DFT results

We ran r2SCAN+rVV10 on the (101) surface of HfSnGeS4 (Pnma) and found that its surface energy is 0.30 J/m2.